First-principles data

r2SCAN meta-GGA run on monolayer In2S3 in the α-In2Se3 structure, at -2% biaxial strain, in a form with sixfold metals and the middle anion moved towards a lower metal, on the polar form's lattice (remark: not checked against measurements) finished: relative energy (polar phase set to zero) = -37.87 meV per 5-atom cell
r2SCAN meta-GGA run on single-layer In2Se3 (α-In2Se3 prototype), in a form that is polar, but stacked as AbBaC, on the polar form's lattice (remark: not checked against measurements) finished: relative energy (polar phase set to zero) = 6.37 meV per 5-atom cell
DFT (PBEsol) run on monolayer Ga2S3 in the α-In2Se3 structure, at -1% biaxial strain, in a form with sixfold metals and the middle anion moved along a lattice vector, on the polar form's lattice (remark: not checked against measurements) finished: relative energy (polar phase set to zero) = 117.88 meV per 5-atom cell
r2SCAN meta-GGA run on monolayer Ga2Se3 in the α-In2Se3 structure, at +4% biaxial strain, in a form with sixfold metals and the middle anion centred (AbCaB), on the polar form's lattice (remark: not checked against measurements) finished: relative energy (polar phase set to zero) = 699.68 meV per 5-atom cell